DFT results

When SrSbS4 (space group P-1) (+3% biaxial strain in the (001) plane) is calculated with HSE, the calculated smallest direct gap is 1.911 eV.
We ran optPBE-vdW on hexagonal calcium zinc silicide (CaZnSi) (space group #194) (-2.25% biaxial strain in the (0001) plane) and found that its density of states within about 0.2 eV of the Fermi level is 0.278 states/eV per atom, its energy relative to the unstrained cell is 11.11 meV/atom and its mean in-plane stress, positive in tension is -3.563 GPa.